Calculated properties

Formula; Space group; Theory; Energy relative to the Fmmm order [meV/atom]
orthorhombic NiCu3Ru2W2; Cmmm; MACE-MPA-0 (machine-learned potential); -5.240